First-principles data

1. Ti4VCo5 in P4/mmm: r2SCAN worst-axis ρ0λ 17.1 ×10⁻¹⁶ Ω m², spin polarization of the current 53 %